Simulation summary

r2SCAN gives Sr(AsF6)2 in #221 a me* of 0.84 m_0. r2SCAN+rVV10 predicts that PbIn2UCl8 in P2/m has a me* of 17.00 m_0. r2SCAN+rVV10 predicts that C15H14BrN3O4 in #4 has a me* of 19.00 m_0. r2SCAN predicts that the sodium lithium bromide NaLi5Br6 in #12 has a me* of 0.37 m_0. r2SCAN gives CaMgSiO4 in #62 a me* of 0.44 m_0. r2SCAN+rVV10 gives C12H8O10P2W2 in P-1 a me* of 3.40 m_0. r2SCAN predicts that the cesium rubidium plutonium oxide Cs2Rb3PuO6 in #12 has a me* of 22.00 m_0. HSE06 gives GaV4S8 in F-43m a me* of 0.71 m_0. r2SCAN predicts that the barium chromium niobium sulfide Ba2CrNbS6 in #12 has a me* of 0.94 m_0. r2SCAN+U gives the potassium iron molybdenum oxide KFeMo2O8 in #15 a me* of 3.70 m_0. r2SCAN+rVV10 predicts that the zirconium tin fluoride ZrSn2F8 in #12 has a me* of 1.30 m_0. r2SCAN+rVV10 gives CsAgPuSe3 in Cmcm a me* of 9.00 m_0. r2SCAN gives Na2WTe4O12 in #15 a me* of 3.00 m_0. r2SCAN predicts that BaCu2GeS4 in #152 has a me* of 0.31 m_0. r2SCAN+rVV10 gives C24H24N6O8S2Zn in #2 a me* of 6.10 m_0. r2SCAN predicts that SrAl3(BO3)4 in R32 has a me* of 8.70 m_0. r2SCAN+U predicts that Mg(VO)2(PO4)2 in #12 has a me* of 24.00 m_0. r2SCAN+rVV10 gives ordered Cs0.5Rb0.5SrBi in #99 a me* of 0.20 m_0. r2SCAN+rVV10 gives C12H12O2S in #1 a me* of 6.30 m_0. r2SCAN gives Li4TiTcO6 in C2 a me* of 3.90 m_0. r2SCAN gives LiNbO3-type ZnSnO3 in #161 a me* of 0.23 m_0. r2SCAN+rVV10 predicts that C9H8N2O7S in #2 has a me* of 3.00 m_0. r2SCAN+rVV10 predicts that C11H14ClNO2 in #4 has a me* of 6.60 m_0. r2SCAN+rVV10 predicts that Rb2K3S3 in I4/m has a me* of 0.76 m_0.